DFT results

We ran PET-MAD corrected by r2SCAN, by classical dynamics on monoclinic K2Cu2GeS4 (P2/c, No. 13) and found that its E_a for Cu diffusion (perfect lattice, DFT-corrected MLIP-MD) is 1.32 eV.